Task: estimate the r²SCAN result for BaNiTe2 (Cmcm).
Answer: crystal density 5.72 g/cm^3, E_hull (compound itself excluded from the hull) 184 meV atom⁻¹ and cohesive energy per atom 3.78 eV atom⁻¹

Task: estimate the r2SCANh result for Cs₃Lu₂Ge₃TaTeO₁₆ (Cm).
Answer: E_f -2.38 eV atom⁻¹

Task: estimate the r2SCAN+rVV10 result for Nb3Te4 (P63/m).
Answer: E_f -0.56 eV atom⁻¹

Q: What does r²SCAN give for a (101̄)-oriented surface of Al₄W₃Re₂O₂₁ (Pc)?
A: The surface energy σ is 0.95 J m⁻².

Task: estimate the r2SCAN, from the Fermi surface result for Pb₃As₂ (R3̄m).
Answer: average Drude plasma frequency calculated with r2SCAN 2.48 eV

Q: What does PBEsol, for the best-conducting or the mean polarisation give for In₈GeO₈ (Fm3̄m) (wavelength: 633, thickness: 10) (remark: above a zero of ε1 at 0.64 eV that is too damped to count)?
A: The lowest plasmon excitation energy (polarization-averaged or polarized along the best-conducting direction) is 11.80 eV.

Q: What does r²SCAN give for zinc-blende BP (F4̄3m)?
A: The r2SCAN electronic dielectric constant is 8.74.
When it is measured, the electronic permittivity is 8.2 (zinc-blende).

Q: What does r²SCAN give for BaThO3 (R-3c)?
A: The E_f is -3.62 eV atom⁻¹.

Q: What does vdW-DF3-opt2 give for HgTc₂O₈ (P3̄)?
A: The crystal density is 4.52 g/cm^3 and the E_hull (compound itself excluded from the hull) is -13 meV atom⁻¹.

Q: What does HSEsol give for Ga₃Mo₄Se₁₁ (P321)?
A: The E_f is -0.76 eV atom⁻¹.

Q: What does Boltzmann equation in r2SCAN+rVV10 give for BSe (R-3m) (temperature: 300)?
A: The BTE-calculated mean phonon thermal conductivity κph at 300 K using the r²SCAN functional is 78.07 W m-1 K-1, the mode-averaged phonon linewidth normalized by frequency at 300 K in r2SCAN with van der Waals corrections is 0.1 % and the Wigner coherence term as a fraction of the total lattice thermal conductivity at 300 K (r2SCAN, Boltzmann transport) is 0.10 %.

Task: estimate the r2SCAN+U result for K₃CuO₂ (P4₂/mnm).
Answer: E_f -1.23 eV atom⁻¹

Task: estimate the HSE06, with r2SCAN's spin-orbit correction result for Pd2P3S (Pbcn).
Answer: theoretical bandgap of the photodiode absorber 1.38 eV

Q: What does r²SCAN give for a (010)-oriented surface of YTaOsPtSb₂ (Pmn2₁)?
A: The valence band maximum below the vacuum level is 3.46 eV.

Task: estimate the phonons at Γ and the response to a field (r2SCAN+rVV10) result for ordered CdSb₀.₅As₀.₅ (Pca2₁) (temperature: 600, bands: hse06, carriers: holes, doping: 19).
Answer: static dielectric constant εs (AMSET input) 29.3 and effective polar optical phonon energy 11 meV

Task: estimate the r²SCAN result for TaIrPtAu (I4̄m2).
Answer: magnetization M 0.00 μB/atom

Q: What does Boltzmann equation in r2SCAN+rVV10 give for ReAlSi (I4mm) (temperature: 300)?
A: The direction-averaged lattice thermal conductivity κL at 300 K from dispersion-corrected r2SCAN is 25.1 W m-1 K-1, the 300 K lattice thermal conductivity (LTC) in the lowest-κ direction from r2SCAN Boltzmann transport calculations is 23.95 W m-1 K-1, the highest-to-lowest directional ratio of lattice thermal conductivity κl at 300 K obtained by solving the BTE with r2SCAN force constants is 1.07, the average phonon linewidth-to-frequency ratio at 300 K from the Boltzmann transport equation with r2SCAN is 0.60 % and the Wigner coherence term as a fraction of the total lattice thermal conductivity at 300 K (r2SCAN, Boltzmann transport) is 0.28 %.

Task: estimate the r2SCAN+rVV10 result for MgHf₄S₈ (F4̄3m).
Answer: polarised reflectance contrast ΔR at 555 nm 0 points

Task: estimate the r2SCAN+rVV10 result for a (011̄2)-oriented surface of Li₃Pb₂Lu₃Te₈ (R3̄m).
Answer: surface energy σ 0.44 J m⁻²

Q: What does HSE give for Be₃AlPSe₃ (R3m)?
A: The magnetization M is 0.00 μB/atom.

Q: What does r2SCAN+rVV10 with independent particles and HSE06's gap, at long wavelengths give for Ga₂Te₃ (Imm2)?
A: The long-wavelength birefringence in the independent-particle approximation is 0.094 and the long-wavelength refractive index (IPA) is 3.05.

Q: What does r²SCAN give for Sc₂O₂S (P3̄m1)?
A: The E_f is -3.33 eV atom⁻¹.
As measured, Sc2O2S (hexagonal, P63/mmc) has a formation enthalpy of -1828 kJ/mol, or -3.789 eV/atom (298 K).

Task: estimate the r2SCAN+rVV10 result for Ba2BiHgO6 (Fm-3m).
Answer: mean atomic volume 15.5 Å³ per atom

Task: estimate the HSE result for BaAlON (Pbca).
Answer: theoretical electronic band gap 3.61 eV